Simulation summary

With a dielectric-dependent hybrid with spin–orbit coupling, we obtain for LaScO3/LaInO3 on PbZrO3(001) a valence band offset (LaScO₃ relative to LaInO₃) of -0.086 eV, a theoretical bandgap of LaScO₃ of 6.038 eV and a theoretical bandgap of LaInO₃ of 4.772 eV. Calculations on the interface of Ga₀.₄₃₇₅Al₀.₅₆₂₅Sb with Zn₀.₁₈₇₅Cd₀.₈₁₂₅Se₀.₇₅Te₀.₂₅, coherently strained to (110)-oriented GaSb with HSE06 with spin–orbit coupling yield a valence band offset (Ga0.4375Al0.5625Sb relative to Zn0.1875Cd0.8125Se0.75Te0.25) of 1.016 eV, a theoretical bandgap of Ga0.4375Al0.5625Sb of 1.196 eV and a theoretical bandgap of Zn₀.₁₈₇₅Cd₀.₈₁₂₅Se₀.₇₅Te₀.₂₅ of 1.266 eV. With a dielectric-dependent hybrid with spin–orbit coupling, we obtain for LaScO3/KNbO3 on K0.5Ag0.5Ta0.5Sb0.5O3(001) a valence band offset (LaScO₃ relative to KNbO₃) of 0.049 eV, a theoretical bandgap of LaScO₃ of 6.211 eV and a theoretical bandgap of KNbO₃ of 2.941 eV. With HSE06 with spin–orbit coupling, we obtain for the interface of Ge with Ga₀.₅Al₀.₅As, coherently strained to (110)-oriented Ge a valence band offset (Ge relative to Ga0.5Al0.5As) of 0.913 eV, a theoretical bandgap of Ge of 0.716 eV and a theoretical bandgap of Ga0.5Al0.5As of 1.941 eV. With a dielectric-dependent hybrid with spin–orbit coupling, we obtain for β-In0.25Ga1.75O3/β-Al1.25In0.5Ga0.25O3 on β-Al0.25In0.5Ga1.25O3(010) (remark: this method failed a lab check: barrier for holes) a valence band offset (β-In₀.₂₅Ga₁.₇₅O₃ relative to β-Al₁.₂₅In₀.₅Ga₀.₂₅O₃) of 0.112 eV. With a dielectric-dependent hybrid with spin–orbit coupling, we obtain for the interface of β-AlGa₀.₇₅In₀.₂₅O₃ with β-Ga₁.₇₅Al₀.₂₅O₃, coherently strained to (2̄01)-oriented β-Al₁.₂₅Ga₀.₇₅O₃ (remark: this method failed a lab check: barrier for holes) a valence band offset (β-AlGa0.75In0.25O3 relative to β-Ga1.75Al0.25O3) of 0.019 eV. Calculations on La0.5Y0.5InO3/LaScO3 on LaScO3(001) with a dielectric-dependent hybrid with spin–orbit coupling yield a valence band offset (La₀.₅Y₀.₅InO₃ relative to LaScO₃) of 0.151 eV, a theoretical bandgap of La₀.₅Y₀.₅InO₃ of 4.787 eV and a theoretical bandgap of LaScO₃ of 6.168 eV. Calculations on the interface of La₀.₅Y₀.₅Sc₀.₇₅In₀.₂₅O₃ with CaSnO₃, coherently strained to (001)-oriented SrTiO₃ with a dielectric-dependent hybrid with spin–orbit coupling yield a valence band offset (La₀.₅Y₀.₅Sc₀.₇₅In₀.₂₅O₃ relative to CaSnO₃) of 0.923 eV, a theoretical bandgap of La₀.₅Y₀.₅Sc₀.₇₅In₀.₂₅O₃ of 6.597 eV and a theoretical bandgap of CaSnO₃ of 5.189 eV. Calculations on the interface of In₀.₁₂₅Al₀.₈₁₂₅Ga₀.₀₆₂₅N with GaN, coherently strained to (0001)-oriented GaN with HSE06 with spin–orbit coupling (remark: this method failed a lab check: barrier for holes) yield a valence band offset (In₀.₁₂₅Al₀.₈₁₂₅Ga₀.₀₆₂₅N relative to GaN) of -0.428 eV. With a dielectric-dependent hybrid with spin–orbit coupling, we obtain for the interface of Ag₀.₅K₀.₅TaO₃ with SrZrO₃, coherently strained to (001)-oriented KTaO₃ a valence band offset (Ag0.5K0.5TaO3 relative to SrZrO3) of 0.598 eV, a theoretical bandgap of Ag0.5K0.5TaO3 of 3.576 eV and a theoretical bandgap of SrZrO₃ of 5.897 eV. With a dielectric-dependent hybrid with spin–orbit coupling, we obtain for the interface of SrSnO3 with PbHf0.75Zr0.25O3, coherently strained to (001)-oriented PbHf0.75Zr0.25O3 a valence band offset (SrSnO3 relative to PbHf0.75Zr0.25O3) of -1.387 eV, a theoretical bandgap of SrSnO₃ of 3.988 eV and a theoretical bandgap of PbHf0.75Zr0.25O3 of 3.499 eV. With HSE06 with spin–orbit coupling, we obtain for the interface of Mg₀.₈₁₂₅Zn₀.₁₈₇₅S with GaP, coherently strained to (110)-oriented Al₀.₈₇₅Ga₀.₁₂₅P a valence band offset (Mg0.8125Zn0.1875S relative to GaP) of -1.813 eV, a theoretical bandgap of Mg0.8125Zn0.1875S of 4.197 eV and a theoretical bandgap of GaP of 2.204 eV.